Calculated properties

Q: What does r²SCAN give for the TiRhAs(10-10) surface [P-62m, hexagonal] (slab thickness = 5.6 Å)?
A: The mean nearest-neighbor separation is 2.525 angstrom, the height difference between the highest and lowest nuclei in the film is 3.955 angstrom and the shortest nearest-neighbor distance is 2.442 angstrom.

Q: What does r²SCAN give for the (110) surface of PtPdCu2 [Fm-3m] (4.2 Å film)?
A: The mean nearest-neighbor separation is 2.551 angstrom, the height difference between the highest and lowest nuclei in the film is 2.222 angstrom and the shortest nearest-neighbor distance is 2.537 angstrom.

Q: What does r²SCAN give for the Sc<sub>6</sub>GeSe<sub>2</sub>S<sub>3</sub>(010) surface [C2/m, monoclinic] (slab thickness = 16.8 Å)?
A: The mean nearest-neighbor separation is 2.597 angstrom, the height difference between the highest and lowest nuclei in the film is 15.44 angstrom and the shortest nearest-neighbor distance is 2.479 angstrom.

Q: What does GGA-PBEsol give for the TiFeCuAl(110) surface [F-43m, cubic] (slab thickness = 4.1 Å)?
A: The mean nearest-neighbor separation is 2.310 angstrom, the height difference between the highest and lowest nuclei in the film is 2.123 angstrom and the shortest nearest-neighbor distance is 2.165 angstrom.

Q: What does r²SCAN give for the CoNi<sub>2</sub>Si<sub>6</sub>(100) surface [C2/m, monoclinic] (slab thickness = 3.8 Å)?
A: The mean nearest-neighbor separation is 2.279 angstrom, the height difference between the highest and lowest nuclei in the film is 2.065 angstrom and the shortest nearest-neighbor distance is 2.257 angstrom.

Task: estimate the r²SCAN result for the NiAgCu<sub>2</sub>Al<sub>6</sub>(010) surface [Cm, monoclinic] (slab thickness = 8.2 Å).
Answer: mean nearest-neighbor separation 2.444 angstrom, height difference between the highest and lowest nuclei in the film 6.464 angstrom and shortest nearest-neighbor distance 2.301 angstrom

Q: What does r²SCAN give for the (110) surface of Hf5CoZn4 [P4/mmm] (6.8 Å film)?
A: The mean nearest-neighbor separation is 2.753 angstrom, the height difference between the highest and lowest nuclei in the film is 4.817 angstrom and the shortest nearest-neighbor distance is 2.503 angstrom.

Q: What does HSE give for the Na<sub>2</sub>InGaSe<sub>4</sub>(100) surface [I-4, tetragonal] (slab thickness = 13.4 Å)?
A: The mean nearest-neighbor separation is 2.535 angstrom, the height difference between the highest and lowest nuclei in the film is 13.18 angstrom and the shortest nearest-neighbor distance is 2.310 angstrom.

Q: What does GGA-PBEsol give for the Mg<sub>2</sub>Y<sub>6</sub>C(110) surface [C2/m, monoclinic] (slab thickness = 11.4 Å)?
A: The mean nearest-neighbor separation is 2.616 angstrom, the height difference between the highest and lowest nuclei in the film is 8.483 angstrom and the shortest nearest-neighbor distance is 2.384 angstrom.

Q: What does r²SCAN give for the Ti<sub>3</sub>MoGa<sub>2</sub>(100) surface [Cmmm, orthorhombic] (slab thickness = 8.5 Å)?
A: The mean nearest-neighbor separation is 2.690 angstrom, the height difference between the highest and lowest nuclei in the film is 6.502 angstrom and the shortest nearest-neighbor distance is 2.629 angstrom.

Task: estimate the r²SCAN result for the Sc<sub>8</sub>Hf<sub>2</sub>Zr(100) surface [P-1, triclinic] (slab thickness = 15.8 Å).
Answer: mean nearest-neighbor separation 3.101 angstrom, height difference between the highest and lowest nuclei in the film 14.94 angstrom and shortest nearest-neighbor distance 2.991 angstrom

Task: estimate the GGA-PBEsol result for the InCdBr<sub>3</sub>(001) surface [Pnma, orthorhombic] (slab thickness = 15.1 Å).
Answer: mean nearest-neighbor separation 2.806 angstrom, height difference between the highest and lowest nuclei in the film 14.04 angstrom and shortest nearest-neighbor distance 2.661 angstrom

Task: estimate the GGA-PBEsol result for the Fe<sub>3</sub>Ge(311) surface [Pm-3m, cubic] (slab thickness = 6.5 Å).
Answer: mean nearest-neighbor separation 2.428 angstrom, height difference between the highest and lowest nuclei in the film 5.388 angstrom and shortest nearest-neighbor distance 2.405 angstrom

Q: What does r²SCAN give for the Sr<sub>6</sub>RhSb<sub>2</sub>(10-10) surface [P-62m, hexagonal] (slab thickness = 7.5 Å)?
A: The mean nearest-neighbor separation is 3.219 angstrom, the height difference between the highest and lowest nuclei in the film is 6.517 angstrom and the shortest nearest-neighbor distance is 3.153 angstrom.

Q: What does r²SCAN give for the HfTiNbPd(110) surface [P4mm, tetragonal] (slab thickness = 11.5 Å)?
A: The mean nearest-neighbor separation is 2.723 angstrom, the height difference between the highest and lowest nuclei in the film is 9.354 angstrom and the shortest nearest-neighbor distance is 2.644 angstrom.

Q: What does r²SCAN give for the (10-10) surface of Y3RhIn2Al3 [P-62m] (18.5 Å film)?
A: The mean nearest-neighbor separation is 2.783 angstrom, the height difference between the highest and lowest nuclei in the film is 17.07 angstrom and the shortest nearest-neighbor distance is 2.670 angstrom.